Computed values

crystal	symmetry	system	theory	remark	result
the aqueous cleavage of the Si-Si bond of SiH2(OH)-SiH3 (a cluster model of silicon) by NH2O⁻	-	3 further explicit waters, etchant at 1 mol/L, associative path	ωB97M-V/SMD//B3LYP-D4	this method missed its lab check; the change with temperature is unreliable	activation free energy at 80 °C (largest rise from the reactants or any earlier minimum) 28.5 kJ mol⁻¹; log₁₀(k_TST/s⁻¹) per bond (80 °C, [etchant] = 1 M) 8.6
Si on Zn's site with added H near the interface of amorphous Al2O3 on ZnO(11-20)	-	ZnO side of interface 1, d = 2.4 Å	HSE06	one site in one model; not checked against measurements	energy cost of removing the bound H as a free atom with the Fermi energy at the valence band edge E_v of ZnO 3.98 eV; H binding energy E_b (free-atom reference, positive if bound, E_F at ZnO midgap) 2.72 eV; E_b vs. free H atom (E_F = E_c of ZnO, > 0 if bound) 1.46 eV
the reaction H2* → 2 H* on Ru/Si-terminated CsCl-type RuSi(110) precovered with 14.4 Si per nm²	-	0.97 nm² cell	RPBE//rev-vdW-DF2	it binds differently on the clean surface	change in apparent activation energy relative to the clean surface, both measured from the gas phase 1.06 eV
a single Ta adatom on Zr(0001)	-	-	transition-state theory on PBEsol	the same calculation in r2SCAN+rVV10 missed its lab check on barriers; the search for paths was incomplete; the prefactor is assumed, and may be tenfold off	per-path rate constant for adatom exchange with a surface atom at 25 °C 260000 s⁻¹; per-path rate constant for adatom exchange with a surface atom at 100 °C 5.6e+06 s⁻¹; per-path rate constant for adatom exchange with a surface atom at 250 °C 1.9e+08 s⁻¹; per-path rate constant for adatom exchange with a surface atom at 400 °C 1.3e+09 s⁻¹
gaseous GeCl2(OMe2)	-	name: dichloro(dimethyl ether)germanium	CCSD(T)//ωB97X-D3(BJ)	not checked against measurements	IP_vert 9.45 eV; ionization energy (adiabatic) 8.68 eV; adiabatic EA with the anion optimized to a complex of weakly interacting fragments 1.02 eV; vertical detachment energy of the anion (weakly bound fragments) 1.90 eV
Mo(CO)₆ on NH-precovered Mo(321) (10.8 NH/nm²)	-	surface cell area 1.67 nm²	RPBE//rev-vdW-DF2	the same calculation in rev-vdW-DF2 missed its lab check on clean surfaces; an adsorbed state may be short-lived; it binds differently on the clean surface	shift in adsorption energy vs. the clean surface (positive if weaker) 2.55 eV
N_Si–H complex near the Si(001)/HfO₂ interface	-	1.8 Å deep in Si, interface 1, top HfO₂/Si(001) interface	HSE06	one site in one model; the passivant doesn't stay bonded at the defect	net spin moment of the cell at charge +2 0.00 μ_B
amorphous In-Zn oxide (In:Zn = 2:1)	-	11 non-hydroxyl O atoms (those within 4 Å of the defect) at interstitial H (charge +1; as a hydroxyl; nearest metals In at 2.6 Å, In at 2.7 Å, In at 3.0 Å, In at 3.1 Å and In at 3.1 Å)	r²SCAN	not checked against measurements; a learned potential made the glass; includes a lasting rearrangement of the glass; without the cell's charged background, about 0.2 eV higher per unit of positive charge	mean initial-state chemical shift in O 1s binding energy with respect to the same sites in the defect-free host -0.01 eV
ZrN (zirconium mononitride)	Fm3̄m, cubic	V solute, chemical potentials bounded by the elemental phases or spontaneous vacancy formation, competing compounds not considered	r²SCAN	not checked against measurements	activation energy for interstitial diffusion at equilibrium under Zr-rich conditions, referenced to the most stable site 7.37 eV; activation energy for interstitial diffusion at equilibrium under N-rich conditions, referenced to the most stable site 9.58 eV
β-Si3N4(0001) with 6.0 OH and 6.0 NH per nm²	-	etch step (*N)2(*NH)Si(OH) + H2O(g) + H2O(g) → (*N)2Si(OH)2···*NH2 + H2O(g) (H2O adding across the Si-N back bond (to *NH), with a second H2O as the proton's relay), 1.50 nm² cell	HSE06-D3(BJ)//r²SCAN+rVV10 with a CCSD(T) cluster correction	r2SCAN+rVV10 missed its lab check on barriers; a higher saddle may lie on the way; the surface is metastable, as it has a lower form	reaction barrier measured from the adsorbed initial state 3.12 eV; ΔE‡ measured from the separated reactants 2.00 eV; reverse activation energy relative to the adsorbed products 1.39 eV
MoSi₂ (molybdenum disilicide)	I4/mmm, tetragonal	Be solute, chemical potentials bounded by the elemental phases or spontaneous vacancy formation, competing compounds not considered	PBEsol on r²SCAN geometries	the same calculation in r2SCAN missed its lab check; may not be converged with the cell's size; this route is in doubt	Q (V_Si mechanism, equilibrium, Mo-rich, from the most stable site) 2.71 eV; equilibrium activation energy for diffusion by the Si vacancy mechanism, relative to its most stable site (Si-rich limit) 3.62 eV
Ir (iridium)	Fm3̄m, cubic	vacancy-mediated Ca diffusion, substituting for Ir, as a complex with a vacant Ir site	RPBE on r²SCAN geometries	the same calculation in r2SCAN missed its lab check on differences between solutes	E_a for diffusion, equilibrium c_v 3.43 eV; activation energy for diffusion with a frozen-in vacancy concentration 1.95 eV
O diffusion toward the bulk at the Sc-terminated ScSi(010) surface	-	with c < a < b, 5.2 oxygen atoms per square nanometre adsorbed (3 per cell), the most weakly bound one diffusing in from its most stable surface site to its most stable site up to 2.15 Å deep, the others staying on the surface	RPBE on rescaled rev-vdW-DF2 geometries	not checked against measurements	overall classical barrier height (ZPE excluded) 1.21 eV
electron-impact ion-pair formation from gas-phase Co(CF₃)(CO)₄ producing Co(CF₃)(CO)₃⁻ and CO⁺	-	-	B2GP-PLYP-D3(BJ)//ωB97X-D3(BJ)	not checked against measurements; the double hybrid and the other functionals disagree; spin-contaminated	thermochemical onset at 0 K 14.44 eV
the reaction Co(iPr-dad)2* → Co(CH3CH(CH3)NCHCNCH(CH3)CH3)(iPr-dad)* + H* on Co/Si-terminated CoSi(100) precovered with 10.2 H per nm²	-	1.56 nm² cell, iPr-dad: 1,4-diisopropyl-1,4-diazabutadiene	rev-vdW-DF2	this method missed its lab check on clean surfaces' barriers; any barrier to entering the layer is left out	E_a,app (from the gas-phase reactant) 0.24 eV
corundum (aluminium oxide)	-	Al-site Si complexed with O-site C, charge-state-specific ground-state geometry	r²SCAN	the supercell may bias an open shell's anisotropy; not checked against measurements	min eig(P_ij), elastic dipole tensor, q = +1, E_F − E_VBM = 0 (positive for expansion) -2.1 eV; intermediate principal value of the elastic dipole tensor (positive = expansive) for charge state +1, Fermi level at the VBM 1.6 eV; largest principal elastic dipole component, q = +1, Fermi level referenced to and set at the VBM (positive sign for lattice dilation) 12.3 eV
In-Ga-Zn oxide (amorphous, 3:1:1 metal atomic ratio)	-	O atom (bonded to 1 In and 2 Ga; 2.55 Å from the defect) at interstitial H (charge -1; as H on metal; nearest metals In at 1.9 Å, In at 1.9 Å, Ga at 3.2 Å, Ga at 3.3 Å and Ga at 3.3 Å)	r²SCAN	such values missed their lab check; a learned potential made the glass; usually not the lowest form at this charge	¹⁷O C_Q 3.81 MHz; EFG tensor asymmetry 0.43
C (carbon)	Fd3̄m, cubic	Co on a lattice site, charge -1, spin 1, about C3v symmetry, nucleus: C with 4 C at 1.52 to 1.56 Å, 2.49 Å from the atom with the most spin, mean of 3 alike	r²SCAN on HSE06 geometries	in a test radical the isotropic part was over 25% off the all-electron value	isotropic HFCC for ¹³C -5.06 MHz; b(¹³C) (where A∥ = a + 2b) 0.69 MHz
bare Rh(111)	-	C atom (in C5H7O2; bonded to H and 2 C, and to Rh of the surface) of the adsorbed product of the step Cu(acac)2 → Cu(acac)* + acac*, coverage 1.01 per nm²	PBEsol ΔSCF on r²SCAN+rVV10 geometries	not checked against measurements; the product may have lower forms	shift in C 1s core ionisation energy (binding energy plus adsorbate-free surface work function) relative to carbon attached to 4 H in CH₄ gas -1.58 eV
AlN (aluminum nitride)	-	Al-site Os, spin-polarized, total moment 2 μB at charge state -1 and 3 μB at charge state -2	DD-r²SCAN	a lower electronic state was found; such values missed their lab check	Franck–Condon relaxation energy in charge state -1 after a vertical transition from charge state -2 1.01 eV; HR factor, q = -1, starting at the q = -2 geometry 68; effective vibrational energy ħΩ of the charge -1 state along the -1/-2 configuration coordinate 12 meV; Franck–Condon relaxation energy in charge state -2 after a vertical transition from charge state -1 1.37 eV; HR factor, q = -2, starting at the q = -1 geometry 76; effective vibrational energy ħΩ of the charge -2 state along the -1/-2 configuration coordinate 16 meV
gaseous BeBr2	-	name: beryllium dibromide	G0W0@ωB97X-D3(BJ)//ωB97X-D3(BJ)	-	vertical ionization energy from occupied level 1 (counted from the HOMO, degenerate levels as one) 11.3 eV
In-Ga-Zn oxide (amorphous, 4:2:3 metal atomic ratio)	-	Zn atom (bonded to 4 O; 3.99 Å from the defect) at an O vacancy with one H 2.2 Å away (charge -1; as H on metal; the missing O was bonded to 2 In and 2 Ga; the metals nearest to the vacant site are In at 1.5 Å, Zn at 1.7 Å, In at 2.3 Å, Ga at 2.8 Å and Ga at 3.7 Å)	r²SCAN	such values missed their lab check; a learned potential made the glass; metals trap two of the electrons, and in HSE06 such forms are almost never as stable as charge +1	nuclear quadrupole coupling constant C_Q of ⁶⁷Zn 24.4 MHz; EFG tensor asymmetry 0.86
In-Ga-Zn oxide (amorphous, 1:1:2 metal atomic ratio)	-	Zn atom (bonded to 5 O; 3.05 Å from the defect) at interstitial H (charge -1; as a hydroxyl; nearest metals Zn at 2.4 Å, In at 2.6 Å, In at 2.7 Å, Ga at 2.9 Å and Zn at 2.9 Å)	HSE06 on r²SCAN geometries	such values missed their lab check; a learned potential made the glass; it may ionize in a larger cell; metals trap two of the electrons, and in HSE06 such forms are almost never as stable as charge +1; includes a lasting rearrangement of the glass	nuclear quadrupole coupling constant C_Q of ⁶⁷Zn 15.1 MHz
(110)-oriented tungsten with 4.7 × 10¹⁴ hydrogen atoms/cm² added to its bare surface	-	recoil ejection of W from the surface, 0 K, 0.85 nm² cell, one trajectory: W kicked outward along the normal with 11.54 eV, 10 W-W and 2 W-H bonds to the surface, 1.11 Å below the topmost atom	r²SCAN molecular dynamics	-	m(W) within the atomic spheres at t = 16.19 fs 0.00 μ_B; m(W) within the atomic spheres at t = 31.59 fs 1.38 μ_B; m(W) within the atomic spheres at t = 49.19 fs 2.05 μ_B; m(W) within the atomic spheres at t = 68.99 fs 2.85 μ_B; m(W) within the atomic spheres at t = 93.19 fs 3.66 μ_B; m(W) within the atomic spheres at t = 123.84 fs 4.15 μ_B
GaP (gallium(III) phosphide)	-	interstitial H atom complexed with Ga-site Zn, charge-state-specific ground-state geometry	r²SCAN	not checked against measurements	relaxation volume of the defect with charge 0 8.8 Å³; biaxial strain coefficient of the formation energy, (001) plane, tensile strain positive, charge state q = 0 -55 meV/%; dE_f/dε for uniaxial stress ∥ [110] (ε > 0 in tension, q = 0, min. over orientations) -36 meV/%; strain derivative of the defect formation energy for uniaxial stress along [110] (tensile strain positive), charge state 0, maximum over defect orientations -18 meV/%
In-Ga-Zn oxide (amorphous, 4:1:1 metal atomic ratio)	-	In atom (bonded to 4 O; to 6 O without the defect; 2.55 Å from the defect) at an O vacancy with one H 4.1 Å away (charge -1; as H on metal; the missing O was bonded to 3 In and 1 Ga; the metals nearest to the vacant site are In at 1.6 Å, In at 1.7 Å, In at 2.5 Å, In at 3.3 Å and In at 3.4 Å)	r²SCAN	not checked against measurements; a learned potential made the glass; it may ionize in a larger cell; metals trap two of the electrons, and in HSE06 such forms are almost never as stable as charge +1; without the cell's charged background, about 0.2 eV higher per unit of positive charge; with the core hole its sign may differ	initial-state indium 1s core-electron binding energy minus its mean value in the film without defects 0.09 eV; defect-induced initial-state shift in the In 1s binding energy of the same atom 0.17 eV
zinc-blende GaAs	F-43m	Rh on Ga's site, net spin 2 μB at charge 0 and 3 μB at charge -1	r²SCAN	the spin is unsure; this method missed its lab check	charge-state transition level (0/-1) referenced to the VBM 0.57 eV; charge-state transition level (0/-1) under the CBM 0.38 eV
zinc-blende SiGe	F-43m	Ir on Si's site, an ordered alloy, charge -1, atom: Si with 4 Ge at 2.39 to 2.40 Å, 4.1 Å from the defect	r²SCAN ΔSCF	such values missed their lab check; metastable, as the same atoms form a lower defect; the ground state's spin is unsure; one k-point can split like atoms by about 0.3 eV; the frozen core may make Si's shifts 10 to 20% too large	Si 2p BE shift vs. pristine crystal -0.47 eV; initial-state contribution to the Si 2p core-level shift relative to the perfect crystal -0.43 eV; ΔE_B(Si 2p) due to final-state effects (vs. the pristine host) -0.04 eV
hydroxylated wurtzite ZnO(0001), with 5.6 bridging OH per nm²	-	surface O atom (bonded to H and Zn, and to Sn of the adsorbate; donating an H bond to O; 0.6 Å above the adsorbate-free surface's top heavy atom) beside the adsorbed product of the step O-H* + Sn(tBu)(NMe2)3 → O-Sn(tBu)(NMe2)2* + HNMe2, coverage 0.92 per nm²	PBEsol ΔSCF on r²SCAN+rVV10 geometries	its lab check passed, but had no case like this; the slab has an unscreened polarization field; the slab's own field lowers the top's lines by roughly 0.2 eV against the substrate's; the product may have lower forms	E_B(O 1s) (adsorbate-free surface E_vac = 0, calibrated to one experimental line) 534.42 eV; ΔBE(O 1s) vs. the substrate peak 0.90 eV
TiAl (titanium aluminide)	P4/mmm, tetragonal	L1₀, uniaxial compressive stress along [110], all other stress components zero	r²SCAN	-	length of the most stretched Ti–Ti bond at 0% compressive strain 2.811 Å; length of the most stretched Ti–Ti bond at 0.8% compressive strain 2.814 Å; length of the most stretched Ti–Ti bond at 2% compressive strain 2.819 Å; length of the most stretched Ti–Ti bond at 4% compressive strain 2.826 Å; length of the most stretched Ti–Ti bond at 6% compressive strain 2.832 Å; length of the most stretched Ti–Ti bond at 8% compressive strain 2.837 Å
TaC (tantalum monocarbide)	Fm3̄m, cubic	freestanding 2.9-nm-thick (100)-oriented thin film, 13 atomic layers thick, [001] transport direction, T = 300 K	r²SCAN	not checked against measurements	conductance per unit width in the ballistic limit 33.8 G₀/nm; G_ballistic/A 0.903 ×10¹⁵ S/m²; ballistic conductance per area normalized to the bulk value 0.959; conductivity relative to bulk at the same constant relaxation time 0.884
CuCl + SiHCl → Cu(SiHCl₂) (insertion, gas phase)	-	-	ωB97X-D3(BJ)	-	interatomic distance of the former Cu–Cl bond in the product 3.55 Å; Cu–Cl Mayer bond order in the product (broken bond) 0.03; Cu-Si distance in the product (new bond) 2.24 Å; Cu-Si Mayer BO (bond formed, product) 1.05; Si-Cl distance in the product (new bond) 2.07 Å; Si-Cl Mayer BO (bond formed, product) 1.11